Computed values

When NaLiTaNbO6 (#146) (+2% biaxial strain in (10-10), no Poisson relaxation) is calculated with GGA-PBE, the E_strain is 6.073 meV/atom and the average in-plane stress (tensile positive) is 4.235 GPa.
We ran GGA-PBE on Rb2ScAgBr6 (#225) ((111)-plane biaxial strain: +1.5%) and found that its E_strain is 1.444 meV/atom and its average in-plane stress (tensile positive) is 0.441 GPa.
We ran PET-OMAD-S (machine-learned potential) on NbTi2Si6 (#21) (uniaxial [010] strain of +1.5%, laterally clamped) and found that its E_strain is 2.644 meV/atom and its uniaxial normal stress (compression negative) is 3.960 GPa.
When W2N (P-31m) (-2% biaxial strain in the (0001) plane) is calculated with optB88-vdW (remark: doubtful), the E_strain is 5.537 meV/atom.
When SiGe (#156) (uniaxial [0001] strain of -1%) is calculated with r²SCAN, the E_strain is 1.223 meV/atom and the uniaxial normal stress (compression negative) is -1.760 GPa.
When MgZnGeO4 (#24) (uniaxial [010] strain of +2.4%) is calculated with MACE-MPA-0 (machine-learned potential), the E_strain is 1.190 meV/atom and the uniaxial normal stress (compression negative) is 1.337 GPa.
When HfTi6N7 (#139) ((001)-plane biaxial strain: -1%) is calculated with PET-OMat-S (machine-learned potential), the E_strain is 3.841 meV/atom and the average in-plane stress (tensile positive) is -6.316 GPa.
When zirconium oxide (#137) ((110)-plane biaxial strain: +0.75%) is calculated with GGA-PBEsol, the E_strain is 1.461 meV/atom and the average in-plane stress (tensile positive) is 2.965 GPa.